compound	space group	case	method	remark	result
F at the Σ13 (510)[001] symmetric tilt grain boundary in bcc Mo	-	one solute atom per 0.76 nm²	PBEsol	only its sign in r2SCAN was checked against measurements	Rice-Wang change in work of separation per solute atom, solute left in its as-cleaved position (negative if embrittling) -2.78 eV
phosphosilicate glass (P/Si molar ratio 0.125, simulated as Si32P4O74)	-	one CH4 molecule, single-cell bottleneck, center-to-nearest-atom distance 2.08 Å in the pristine glass, closest approach 2.08 Å between H and O, evaluated at the transition state	r2SCAN+rVV10	the glass is a bond-switching model	molecular Bader charge 0.01 e; r_max (longest bond in the molecule) 1.093 Å; largest single-atom displacement of the glass network 0.73 Å; glass strain energy 0.64 eV
P21/c ZrO2 with 6.25% of the cations replaced by Sn	-	zero external stress, random alloy modelled by one Zr30Sn2O64 SQS	PBEsol	not checked against measurements	relative energy (polar Pca2_1 phase = 0) -47.5 meV per formula unit
Zn-substituted NiSi2(111) (Si-terminated, one Si → Zn, site depth 1.4 Å)	-	-	rev-vdW-DF2	-	h_Zn above the clean-surface top atomic plane -1.48 Å; Zn displacement from the ideal lattice site 0.04 Å; r(Zn–nearest Ni) 2.43 Å; r(Zn–nearest Si) 2.65 Å; Bader charge on Zn 0.27 e; maximum atomic displacement d_max in the host 0.13 Å
S + Hf system (two neutral atoms in free space)	-	pair potential normalized to the Coulomb repulsion of the bare nuclei, lowest electronic state obtained	scalar-relativistic r2SCAN	not checked against measurements; lacks spin-orbit coupling, which matters here	ratio of the interatomic potential to the unscreened nuclear Coulomb repulsion at 1.5 Å 0.000865; ratio of the interatomic potential to the unscreened nuclear Coulomb repulsion at 1.6 Å 0.000336; ratio of the interatomic potential to the unscreened nuclear Coulomb repulsion at 1.8 Å -0.000352; ratio of the interatomic potential to the unscreened nuclear Coulomb repulsion at 2 Å -0.000697
hexagonal La2O3	P-3m1	Al replacing La (Al_{La}), charge +1, spin 1/2, about Cs symmetry, nucleus: Al with 4 O at 1.80 to 1.81 Å, part of the defect, 3.39 Å from the atom with the most spin	DD-PBE0 on HSE06 geometries	-	²⁷Al CQ 8.04 MHz; spin density integrated over the atom's Voronoi cell -0.003 electrons
rutile TiO2 supercell (8 formula units) containing 1 oxygen vacancy and 2 Al substituting for Ti	-	most stable candidate in the search, -2% biaxially strained (100) layer with P1 symmetry	r2SCAN+rVV10	not checked against measurements	strain energy with respect to the stress-free structure 22.7 meV per formula unit; mean in-plane stress (positive for tension) -6.0 GPa
Ni substituting for Sc at the Σ5 (210)[001] symmetric tilt grain boundary in L12 Al3Sc	-	2.68 solute atoms per nm²	r2SCAN	-	smallest distance between an nickel atom and any aluminum atom 2.50 Å; smallest distance between an nickel atom and any scandium atom 2.75 Å; grain boundary expansion relative to the clean boundary, measured along the boundary normal -0.15 Å
In-Ga-Zn oxide (amorphous, 1:3:2 metal atomic ratio)	-	Zn atom (with a share of the trapped electrons; neighbours O at 1.99, 2.08 and 2.16 Å; nearest metal Ga at 2.52 Å; 1.64 Å from the defect) at an O vacancy (charge 0; the missing O was bonded to 1 In, 1 Ga and 1 Zn; nearest metals Ga at 1.4 Å, Zn at 1.6 Å, In at 2.4 Å, Ga at 3.1 Å and In at 3.4 Å)	LAK on r2SCAN geometries	such values missed their lab check; a learned potential made the glass	nuclear quadrupole coupling constant C_Q of ⁶⁷Zn -20.6 MHz; electric field gradient asymmetry parameter 0.55
amorphous Ta4N with one Ta atom replaced by Si	-	sample mean, one value per site	RPBE on r2SCAN geometries	not checked against measurements; a learned potential made the glass	substitution energy relative to bulk Si and bulk Ta 0.10 eV
Mg and Zr co-doped wurtzite GaN (8.33% and 8.33% of cation sites, respectively)	-	(0001) thin film under +2% biaxial strain, one quasirandom Ga40Mg4Zr4N48 supercell	r2SCAN+rVV10	not checked against measurements	squared thickness-mode coupling factor k_t² 7.2 %
F/a-Al2O3 at 7.2 F atoms nm⁻²	-	surface Al atom (bonded to 3 O and F; 1.7 Å below the adsorbate-free surface's top heavy atom) beside reacted InMe3 (split into C2H6In (on F) and CH3 (on Al)), 0.90 nm⁻² coverage	PBEsol ΔSCF on r2SCAN+rVV10 geometries	its lab check passed, but had no case like this; one small patch, and a learned potential made the glass; the surface is metastable, as it has a lower form; other products may be lower	aluminum 2p3/2 core-electron binding energy shift (ΔCEBE) from the same level in the substrate -0.61 eV
gaseous cyclo[CH(CH2CH3)CH2CH2CH2CH2]	-	-	PBE0-D3(BJ)	-	shortest carbon-hydrogen distance 1.090 Å; maximum C-H bond length 1.10 Å; shortest carbon-carbon distance 1.520 Å; longest carbon-carbon bond length 1.54 Å
acid hydrolysis of the Si–N bond in the silicon nitride cluster model Si(NH2)2F-NH2 by H3O⁺ in aqueous solution	-	microsolvated by 3 extra waters, 1 mol/L etchant, associative route	PBE0-D3(BJ)/SMD//B3LYP-D4	this method missed its lab check; the change with temperature is unreliable; ωB97M-V's Si-N barriers are far below those from measured etch rates	common logarithm of the transition-state theory (TST) rate per bond per second in 1 molar etchant at 80 °C 6.0; common logarithm of the transition-state theory (TST) rate per bond per second in 1 molar etchant at 160 °C 7.3
Hf0.5Zr0.5O2 (polar orthorhombic, No. 29) doped with Ba and Ta on 6.25% and 12.5% of the cation sites respectively	-	zero external stress, one Hf13Zr13Ta4Ba2O64 SQS supercell, one domain, index 1 for the long axis and 3 for the polar axis, pointing along P relative to fluorite	r2SCAN+rVV10	not checked against measurements	stiffness tensor element c44 87 GPa; stiffness tensor element c55 81 GPa; stiffness tensor element c66 109 GPa
TiSi2 (Strukturbericht C54), (101) twin boundary, As on Si site	-	on the Si site 2.1 Å from the boundary plane, 1 solute atom per 0.80 nm², a < b < c setting	r2SCAN	not checked against measurements	segregation energy relative to a substitutional site in bulk TiSi2 (negative = favorable segregation) 0.21 eV